DFT results

GdO16WZr6 [I422] was studied in HSEsol, where its density equals 7.21 g/cm³ and its energy above competing phases equals 57 meV/atom.
LiThNH2 [P4/mmm] was studied in DFT-r2SCAN, where its density equals 8.25 g/cm³, its cohesive energy equals 4.28 eV/atom and its states at Fermi level equals 0.027 per eV per atom.
Within DFT-r2SCAN, GaIr2Li2Zn3 [Pn-3m] is found to have a density of 10.26 g/cm³, an energy above competing phases of -3 meV/atom, a cohesive energy of 3.51 eV/atom and a states at Fermi level of 0.27 per eV per atom.
Li2O3Zr2 [R-3m] was studied in DFT-r2SCAN, where its density equals 5.69 g/cm³, its energy above competing phases equals 278 meV/atom, its cohesive energy equals 5.56 eV/atom and its states at Fermi level equals 0.21 per eV per atom.
Within DFT-r2SCAN, AlCaGeLaO6 [R3] is found to have a density of 5.82 g/cm³, an energy above competing phases of 46 meV/atom and a cohesive energy of 6.10 eV/atom.
AsCuO7Tc [P-1] was studied in r²SCAN+U+rVV10, where its density equals 4.78 g/cm³ and its energy above competing phases equals 8 meV/atom.
Within DFT-r2SCAN, S8V7 [C2/m] is found to have a density of 4.18 g/cm³, an energy above competing phases of 11 meV/atom and a cohesive energy of 5.06 eV/atom. Measurements on S8V7 (eliopoulosite, P3221) find a density of 4.545 g/cm³ (single crystal, natural, about 6% Ni, Fe, Co, Mo for V, X-ray density).
CuGaHfS3 [Cmcm] was studied in r²SCAN+rVV10, where its density equals 5.87 g/cm³, its energy above competing phases equals 145 meV/atom and its cohesive energy equals 4.87 eV/atom.
PbS4Zn3 [I-42m] was studied in r²SCAN+rVV10, where its density equals 4.90 g/cm³, its energy above competing phases equals 149 meV/atom and its cohesive energy equals 3.31 eV/atom.
Within DFT-HSE06, CN3SrTh3 [R3m] is found to have a density of 9.58 g/cm³ and an energy above competing phases of 41 meV/atom.
AcO [P3m1] was studied in r²SCAN+rVV10, where its density equals 8.79 g/cm³, its energy above competing phases equals 55 meV/atom, its cohesive energy equals 6.34 eV/atom and its states at Fermi level equals 0.13 per eV per atom.
Within DFT-r2SCAN, AgBa3IO7 [Cmcm] is found to have a density of 6.39 g/cm³, an energy above competing phases of 76 meV/atom and a cohesive energy of 4.35 eV/atom.